tetragonal ScPd5In2 (I4/mmm); LDA; density of states within about 0.2 eV of the Fermi level 0.328 states/eV per atom
hexagonal titanium monoselenide (TiSe) (P-6m2), at the lattice parameters of ZrSe; PBEsol; mean distance to the nearest neighbour 2.721 Å; mean distance from the Ti site to its 6 nearest neighbours 2.721 Å
rhombohedral TaNi4 (R-3m); PBEsol; net magnetic moment 0.30 μB per atom
PdAu2AgIn2 (R3m); HSEsol; calculated band gap 0.00 eV
tetragonal Ga3NAs2 (I-4m2), biaxially strained by +1.6% in the (001) plane; HSE06; calculated smallest direct gap 0.382 eV
triclinic C16H22Br6F2As2Sn (P-1); SevenNet-l3i5+D3(BJ) (machine-learned potential); lowest optical phonon at the zone centre (negative if imaginary) 20.75 cm⁻¹
monoclinic K2CAs2 (C2/m); LAK; mean electron effective mass 1.16 electron masses
tetragonal HfTiN (P4/nmm); r²SCAN+rVV10; density of states within about 0.2 eV of the Fermi level 0.475 states/eV per atom